Computed values

Within RPBE at r²SCAN's lattice, aluminum at the titanium position neighboring an interstitial hydrogen atom (Al_Ti–H_i) in rutile TiO2 (charge state 0, C1 symmetry) (remark: the perfect host has unstable modes in r2SCAN) is found to have a H-O bond distance at the defect site of 0.982 Å, a H···O distance from the defect H atom to the nearest acceptor it points toward of 2.117 Å and an interatomic distance d_Al–O from the defect Al, averaged over 6 adjacent O atoms of 1.918 Å.
Sodium at the strontium position neighboring an interstitial hydrogen atom (Na_Sr–H_i) in tetragonal SrTiO3 (defect charge 0, near-Cs geometry, strictly C1) was studied in RPBE at r²SCAN's lattice (remark: the perfect host has unstable modes in r2SCAN), where its H-O bond distance at the defect site equals 0.969 Å and its H···O distance from the defect H atom to the nearest acceptor it points toward equals 2.217 Å.